Calculated properties

According to DFT-HSE06, a (11-20) slab of Ag1 Au1 Cs2 Te2 [No. 187] (t_film = 7.1 Å) has an electron affinity of 2.2 eV. At the DFT (LDA) level, the (010) surface of Ba5SnS6 [C2/m] (13.3 Å film) shows an electron affinity of 1.4 eV.